Relaxed structures from a DFT study of the aqueous cleavage of the Si-O bond of Si(OH)3-OC(O)CH3 (a cluster model of deposited SiO2) by OH⁻; 3 further explicit waters

They can include metastable forms and fragments. Learned potentials proposed many of the starting structures.

The reactants' complex (2 C, 13 H, 9 O and 1 Si atoms, charge -1, singlet), relaxed in B3LYP-D4 in a continuum of water:
25
pbc="F F F"
C 0.458 -0.536 -3.428
C -0.296 -0.237 -2.165
O -1.411 -0.692 -1.92
O 0.353 0.565 -1.338
Si -0.072 1.054 0.263
O -1.452 1.934 0.137
O 1.076 2.175 0.585
O -0.122 -0.211 1.206
O 3.407 1.141 1.537
O 2.101 -1.144 2.223
O -3.493 0.1 -0.162
O -2.42 -1.146 2.058
H -0.131 -1.18 -4.091
H 0.705 0.409 -3.937
H 1.41 -1.027 -3.172
H -2.282 1.404 0.058
H 4.044 0.935 0.836
H -2.902 -0.277 -0.844
H 1.954 1.841 0.903
H 1.218 -0.811 1.858
H 1.971 -1.222 3.18
H -3.256 -0.408 0.652
H 3.041 0.263 1.824
H -1.514 -0.822 1.754
H -2.386 -2.11 1.981

The products' complex (2 C, 13 H, 9 O and 1 Si atoms, charge -1, singlet), relaxed in B3LYP-D4 in a continuum of water:
25
pbc="F F F"
C -1.601 -3.086 -0.69
C -1.29 -1.61 -0.828
O -0.207 -1.292 -1.419
O -2.091 -0.764 -0.341
Si 0.011 2.236 -0.71
O -0.468 3.708 -1.262
O 0.234 1.233 -1.979
O 1.375 2.601 0.105
O 2.254 0.576 1.631
O 2.141 -1.634 -0.033
O -0.274 0.695 2.8
O -1.088 1.559 0.306
H -1.444 -3.599 -1.65
H -0.893 -3.522 0.035
H -2.625 -3.254 -0.333
H -1.22 3.735 -1.871
H 0.064 0.257 -1.795
H 1.77 1.87 0.658
H 1.426 0.527 2.161
H 2.861 -1.633 -0.682
H 1.316 -1.558 -0.57
H -0.35 1.409 3.45
H -0.623 1.077 1.959
H 2.234 -0.223 1.051
H -1.51 0.69 0.009

An intermediate (2 C, 13 H, 9 O and 1 Si atoms, charge -1, singlet), relaxed in B3LYP-D4 in a continuum of water:
25
pbc="F F F"
C 4.017 -0.622 -0.472
C 2.706 0.015 -0.086
O 2.555 1.256 -0.124
O 1.776 -0.803 0.27
Si -0.066 -0.533 0.892
O 0.011 1.075 0.475
O -0.446 -1.717 -0.24
O 0.561 -1.02 2.368
O -1.631 2.722 -0.951
O -1.712 -0.376 1.411
O -3.558 0.82 -0.234
O -2.629 -1.239 -1.942
H 4.767 0.137 -0.73
H 3.854 -1.289 -1.333
H 4.383 -1.244 0.359
H 0.929 1.36 0.227
H -0.106 -1.019 3.07
H -1.852 -1.455 -1.382
H 0.323 -2.056 -0.722
H -2.138 -1.218 1.622
H -2.935 0.408 0.414
H -3.045 1.592 -0.559
H -1.68 3.56 -0.467
H -3.057 -0.505 -1.449
H -1.026 2.151 -0.415

An intermediate (2 C, 13 H, 9 O and 1 Si atoms, charge -1, singlet), relaxed in B3LYP-D4 in a continuum of water:
25
pbc="F F F"
C 3.851 -1.178 -1.701
C 2.694 -0.232 -1.519
O 2.808 0.989 -1.719
O 1.584 -0.796 -1.145
Si -0.072 -0.109 -0.693
O 0.196 1.377 -1.374
O -0.794 -1.338 -1.56
O 0.262 -0.335 0.897
O -3.125 -1.105 1.273
O -1.844 0.492 -0.379
O -1.94 2.412 1.423
O -1.505 0.248 2.72
H 4.062 -1.678 -0.742
H 4.745 -0.647 -2.049
H 3.573 -1.962 -2.423
H 1.15 1.506 -1.586
H -0.417 -0.111 1.621
H -1.74 1.652 2.079
H -0.164 -1.973 -1.929
H -2.418 -0.167 0.123
H -1.881 1.328 0.183
H -1.154 2.978 1.426
H -4.042 -0.84 1.439
H -1.27 0.119 3.649
H -2.561 -0.632 1.986
